Computed values

At the r2SCAN meta-GGA level, fcc Rh symmetric tilt Σ5 (210)/[001] GB with Ge solute (substituting for Rh 1.2 Å from the boundary plane, one solute atom per 0.81 nm²) (remark: this method missed its lab check) shows an E_seg relative to a substitutional site in bulk Rh (negative if bound) of -0.84 eV.